r2SCAN meta-GGA predicts that Ti6ZnGa (Pm-3, No. 200) has a net magnetization of 0.00 Bohr magnetons per atom.
r2SCAN meta-GGA predicts that MnIrZnGa (F-43m) has a net magnetization of 0.94 Bohr magnetons per atom.
r2SCAN meta-GGA predicts that Ti5VSe10 (P-1) has a net magnetization of 0.00 Bohr magnetons per atom.
r2SCAN meta-GGA gives EuTa6O16 (Amm2, No. 38) a net magnetization of 0.30 Bohr magnetons per atom.